r2SCAN with HSE06 band edges predicts that a crystalline HfTiN$_2$ gate on a-ZrO$_2$, interfacial oxygen 4.5 nm⁻² (remark: a learned potential made the glass; doubtful) has a hole barrier of 3.233 eV.